DFT results

Formula & Symmetry & Functional & Result \\
\hline
Cs2LiCoO4 & Fddd & r2SCAN+U & VB1–VB2 splitting in the spin channel of the VBM 0.00 eV \\
CrPSe4 & P-1 & r2SCAN+rVV10 & VB1–VB2 splitting in the spin channel of the VBM 0.00 eV \\
C$_{22}$H$_{34}$N$_2$Ni$_2$O$_{20}$ & P$\bar{1}$, triclinic & r2SCAN+rVV10 & VB1–VB2 splitting in the spin channel of the VBM 0.02 eV; energy spacing ΔE between the α- and β-spin valence-band tops 0.02 eV \\
sodium lithium cerium bromide NaLi$_2$CeBr$_6$ & R3, rhombohedral & r2SCAN+U & VB1–VB2 splitting in the spin channel of the VBM 1.28 eV; energy spacing ΔE between the α- and β-spin valence-band tops 1.27 eV \\
strontium cobalt oxide Sr$_2$Co$_2$O$_5$ & C2, monoclinic & r2SCAN+U & VB1–VB2 splitting in the spin channel of the VBM 0.27 eV \\
KIrH$_2$Cl$_8$ & P$\bar{1}$, triclinic & r2SCAN+rVV10 & VB1–VB2 splitting in the spin channel of the VBM 0.14 eV \\
Rb$_3$Mn$_2$Br$_2$Cl$_5$ & I4/mmm, tetragonal & r2SCAN+U+rVV10 & VB1–VB2 splitting in the spin channel of the VBM 0.00 eV \\
LaMnN3 & P-1 & DFT (r2SCAN) & VB1–VB2 splitting in the spin channel of the VBM 0.36 eV \\